cadmium chloride, sheet, 2L, parallel, top-layer Cl over bottom-layer Cd by LDA -> electron affinity 4.3 eV
platinum diselenide, sheet by LDA -> electron affinity 4.5 eV
gallium(II) sulfide, sheet, 2L, parallel, top-layer S over bottom-layer Ga by SCAN -> electron affinity 3.8 eV
boron phosphide, sheet, 180°-twisted bilayer, B-on-B stacking by LDA -> electron affinity 5.2 eV